First-principles data

According to PBEsol on r2SCAN+rVV10 geometries, Ruddlesden-Popper Sr5Ti4O13 with 1 K_Sr + 1 Ta_Ti in a supercell of 2 formula units (lowest-energy configuration found, zero stress, SG C2, ideal RP-cell axes a ≤ b) (remark: not checked against measurements) has a mean Born effective charge of O along a of -3.08 e, a mean Born effective charge of O along b of -3.08 e and a mean Born effective charge of O along c of -2.78 e.